{"formula": "Au3Ca2Ga4Ni", "sg": "P-4m2", "xc": "MACE-MPA-0 (machine-learned potential)", "c11 [GPa]": 82.06, "c12 [GPa]": 41.64, "c13 [GPa]": 66.03, "c33 [GPa]": 91.28, "c44 [GPa]": -49.86}
{"formula": "Al3FeGa3Mg2", "sg": "P-62m", "xc": "MACE-MPA-0 (machine-learned potential)", "c11 [GPa]": 13.30, "c12 [GPa]": 113.9, "c13 [GPa]": 29.53, "c33 [GPa]": 68.73, "c44 [GPa]": -5.50}
{"formula": "CdK2S4Si", "sg": "I-42m", "xc": "PET-MAD-S 1.6 (machine-learned potential)", "remark": "doubtful: the cell is unstable against strain in DFT", "c11 [GPa]": 43.53, "c12 [GPa]": 34.33, "c13 [GPa]": 23.53, "c33 [GPa]": 75.37, "c44 [GPa]": -1.39}
{"formula": "Sn2Zr2O", "sg": "P4/mmm", "xc": "PBEsol", "remark": "doubtful: the cell is unstable against strain in DFT", "c11 [GPa]": 143.6, "c12 [GPa]": 175.3, "c13 [GPa]": 62.12, "c33 [GPa]": 121.2, "c44 [GPa]": -22.59}